We ran DFT (PBE) on hexagonal CsNiF₃ and found that its calculated widest DOS gap near the Fermi level EF is 1.594 eV and its calculated occupied-unoccupied gap is 1.594 eV. When a neutral Ti vacancy (site 1 of 5) in La4Ti5Te3O24 (P1) (36-atom cell) is calculated with B3LYP, the calculated widest DOS gap near the Fermi level EF is 1.484 eV, the calculated occupied-unoccupied gap is 0.926 eV, the total magnetization of the cell is 2 μB and the largest atomic spin magnetic moment is 0.739 μB.